Simulation summary

r2SCAN run on LaAuZn₃(101) surface (Cmcm), Zn termination above LaAuZn finished: surface energy = 1.15 J m-2
r2SCAN+rVV10 run on BaInP(101) surface (Pnma), Ba (out of BaP) termination above P (out of BaP) and Ba finished: work function = 2.53 eV
r2SCAN with HSE06 band edges run on ZrF4 (P21/c), O on F's site, site 4e at 0.01 0.04 0.71 finished: number of unpaired spins in charge state +2 = 1, number of unpaired spins in charge state +1 = 0.00, number of unpaired spins in charge state 0 = 1, number of unpaired spins in charge state -1 = 0.00
r2SCAN with HSE06 band edges run on BaZnPF (P4/nmm), F vacancy, in the growth that favours it most finished: E_f(q = +1, EF = E_VBM) = -0.65 eV, E_f(q = 0, EF = E_VBM) = 0.56 eV
r2SCAN run on Mg₄IrPdSi₂(101̄0) surface (P6̄m2), 2 Si termination above Mg₂Ir and, on the other side, Mg₂Pd termination above Mg₂Ir finished: mean surface energy γ = 1.48 J m-2, mean tensile surface stress averaged over in-plane directions = 1.5 N/m
r2SCAN with HSE06 band edges run on LaY₇O₁₂ (C2/c), chlorine replacing oxygen, 8f (0.13, 0.36, 0.03) finished: number of unpaired spins in charge state +1 = 0.00, number of unpaired spins in charge state 0 = 1, number of unpaired spins in charge state -1 = 0.00
r2SCAN with HSE06 band edges run on BaBiBS4 (C2/m), K on Ba's site, in the growth that favours it most (remark: further charges may be stable) finished: E_f(q = -1, EF = E_VBM) = 1.29 eV
HSE06 run on SrBi₂O₆ (P3̄1m), interstitial bismuth finished: trap level Et − Ev (+3/+2) = 2.06 eV, trap depth Ec − Et (+3/+2) = 0.71 eV, trap level Et − Ev (+2/+1) = 2.07 eV, trap depth Ec − Et (+2/+1) = 0.70 eV, trap level Et − Ev (+1/0) = 2.72 eV, trap depth Ec − Et (+1/0) = 0.05 eV
RPA+ on r2SCAN's orbitals run on diamond-cubic carbon, Bᵢ migration, charge state -1, unpaired electrons: 2 (remark: The program warned of lost_moment) finished: migration energy for three-dimensional diffusion = 4.05 eV
r2SCAN run on SrAu₂Al₃(113̄) surface (C2/m), Au termination above Al finished: Δz of surface Au (positive away from the slab center) = -0.23 Å
r2SCAN with HSE06 band edges run on BaAl₂(P₂O₇)₂ (P1̄), chlorine replacing oxygen, Wyckoff position 2i (0.07, 0.68, 0.26), at the chemical potential limit that most favours the defect finished: E_f(q = +1, EF = E_VBM) = -1.40 eV, E_f(q = 0, EF = E_VBM) = 3.18 eV, E_f(q = -1, EF = E_VBM) = 6.76 eV, E_f(q = -2, EF = E_VBM) = 14.35 eV, E_f(q = -3, EF = E_VBM) = 22.16 eV
r2SCAN run on Co₂MnAl(111) surface (Fm3̄m), a half-occupied layer of Co termination above Al finished: work function = 4.27 eV